DFT results

Hf2ScCu3Al6 (#12) by r²SCAN -> average distance between Hf and its 12 nearest neighbours 2.824 Å, average distance between Sc and its 12 nearest neighbours 2.825 Å